Simulation summary

[TPSSh] In4 S3 Sb4 Se1 (space group Cm, #8) (remark: doubtful: it includes the strain energy of another functional's geometry): mixing energy relative to InSbSe and InSbS in the Pm structure = -1.217 meV per atom
[OFR2] In4Sb4Se3S (space group Cm) (remark: doubtful: it includes the strain energy of another functional's geometry): mixing energy relative to InSbSe and InSbS in the Pm structure = -0.039 meV per atom